Q: What does transition-state theory on r²SCAN+rVV10 give for the reaction C4H9S* → C4H8 + S* + H* at a full inhibitor layer of butanethiol (bound by BuSH → C4H9S* + H*; 0.8 per nm²) on bare noncrystalline HfO$_2$ (1.19 nm² surface unit cell) (remark: this method missed its lab check on layers' densities and losses; one patch of a glass that a learned potential made)?
A: The Arrhenius activation energy of the forward reaction at 250 °C is 2.31 eV, the forward Arrhenius parameter lg(A/s⁻¹) at 250 °C is 13.4, the log10 k$_{fwd}$ (k$_{fwd}$ in s⁻¹) at 250 °C is -8.8, the log10 of the reverse rate constant in s⁻¹ at 250 °C is -3.4, the −k$_B$ d ln k$_{des}$/d(1/T) of the gaseous product at 250 °C is 0.48 eV and the log10 of the frequency factor for desorption of the gaseous product in s⁻¹ at 250 °C is 16.3.